Computed values

Crystal	Symmetry	System	Method	Remark	Result
α-cristobalite SiO₂(101) surface with a single-silanol density of 4.9 nm⁻²	-	reaction O-Hf(NEtMe)3* + OH → O-Hf(NEtMe)2(OH)* + NEtMe (ligand's substitution by a radical; following O-H* + Hf(NEtMe)4 → O-Hf(NEtMe)3* + HNEtMe; the grafted Hf is bonded to one O and one OH of the surface), 1.63 nm² slab cell	rev-vdW-DF2//r2SCAN+rVV10	not checked against measurements	reaction energy after desorption of the gaseous product, relative to the separated reactants -1.79 eV
RuO₄/Ru(101̄1) adsorption system	-	-	RPBE//rev-vdW-DF2	the same calculation in rev-vdW-DF2 missed its lab check; some starts fell apart, so it may be short-lived	adsorption energy E_ads (negative = bound) -4.37 eV; formation energy w.r.t. Ru(s) + H₂O(g) + H₂(g) 1.61 eV
Na₃Hg₂	P4₂/mnm	crystal structure from r2SCAN	r2SCAN + Boltzmann transport with a constant mean free path	this method missed its lab check; the bands' parts of the mean Hall coefficient nearly cancel, so unequal scattering could change even its sign; so anisotropic that a polycrystal's value can lie far from the mean	apparent Hall density at T = 295 K based on the magnitude of the average R_H 1.25 ×10²² cm⁻³; μ_H(295 K) per nm of mean free path 1.91 cm2/V·s
MoOF adsorbed on Mo(110)	-	-	RPBE//rev-vdW-DF2	the same calculation in rev-vdW-DF2 missed its lab check	adsorption energy E_ads (negative = bound) -4.38 eV; formation energy relative to Mo(s), HF(g), H₂O(g) and H₂(g) -1.54 eV